Calculated properties

* Ca₃CdTe₄ (space group P4̄3m): r2SCAN calculated Eg^dir 2.33 eV
* Sr₆CaSn(BO₃)₆ (space group R3̄): HSE06 calculated Eg^dir 5.95 eV, calculated band-gap energy (incl. SOC) 5.88 eV
* BiTiNbO6 (space group Pna21): HSE06 calculated Eg^dir 3.71 eV, calculated band-gap energy (incl. SOC) 3.57 eV
* GeSb₁₂O₂₀ (space group I23): HSE06 calculated Eg^dir 3.76 eV, calculated band-gap energy (incl. SOC) 3.30 eV
* PbSnTeSe (space group R3m): HSE06 calculated Eg^dir 0.41 eV, calculated band-gap energy (incl. SOC) 0.00 eV
* Cd₂Ge₂AsP₃ (space group C2): HSE06 calculated Eg^dir 1.35 eV
* Mg3WO6 (space group P21/c): HSE06 calculated Eg^dir 4.67 eV
* PaTaO₅ (space group C2/c): HSE06 calculated Eg^dir 4.43 eV, calculated band-gap energy (incl. SOC) 4.37 eV